Simulation summary

At the r2SCAN level, an O atom (bonded to 1 In, 1 Ga and 2 Zn; 2.88 Å from the defect) at an O vacancy (charge +2; the missing O was bonded to 1 In, 1 Ga and 1 Zn; nearest metals In at 2.5 Å, Zn at 2.7 Å, Ga at 2.8 Å, Zn at 3.0 Å and In at 3.1 Å) in a-InGaZnO4 at a low density of 5.24 g/cm³ (remark: not checked against measurements; a learned potential made the glass; without the cell's charged background, about 0.2 eV higher per unit of positive charge; with the core hole its sign may differ) shows a ΔE_B(O 1s, initial state) with respect to the pristine-film O average of 1.08 eV and an initial-state contribution to the O 1s binding energy shift, referenced to the same atom with no defect present of 0.58 eV.